Computed values

r²SCAN+SOC gives a neutral Cd antisite on the Mg site (Cd_Mg) (site 1 of 2) in Mg2Cd2Se3Te (space group Cm, monoclinic) (32-atom supercell, elemental reference states) (remark: doubtful: it includes the strain energy of another functional's geometry) a ΔEf of 1.28 eV.
PET-MAD-S 1.6+D3(BJ) (machine-learned potential) predicts that a neutral Se vacancy defect (Vac_Se) in a sheet of Sn3S4Se2 (27-atom supercell, elemental reference states) has a ΔEf of 1.81 eV.
vdW-DF2 predicts that neutral interstitial B (B_i) in Bi4Se2S (space group R-3m, rhombohedral) (28-atom supercell, elemental reference states) (remark: doubtful: it includes the strain energy of another functional's geometry) has a ΔEf of 2.97 eV.
r²SCAN predicts that a neutral O vacancy defect (Vac_O) (site 1 of 3) in AgGaSe2O8 (space group C2/m, monoclinic) (48-atom supercell, elemental reference states) has a ΔEf of 0.99 eV.
r²SCAN predicts that a neutral Sn vacancy defect (Vac_Sn) in Ag4Sn3Se8 (space group R-3m, rhombohedral) (30-atom supercell, elemental reference states) has a ΔEf of 2.29 eV.
PBEsol predicts that a neutral Mg interstitial (Mg_i) in Ca2MgNi4Sb3 (space group P-4m2, tetragonal) (30-atom supercell, elemental reference states) has a ΔEf of 2.14 eV.
PBEsol predicts that a neutral In vacancy (10-fold site) in Sr2In3 (space group Fdd2) (30-atom cell, In-rich) has a ΔEf of 0.99 eV.
r²SCAN gives a neutral Cu vacancy defect (Vac_Cu) (4-fold site) in Ca2Cu3ZnGe4 (space group P-4m2, tetragonal) (30-atom supercell, elemental reference states) a ΔEf of 1.12 eV.